DFT results

CrIrCo2(001) surface [#63], thickness t = 8.0 Å by DFT (PBEsol) (remark: doubtful) => WF 5.27 eV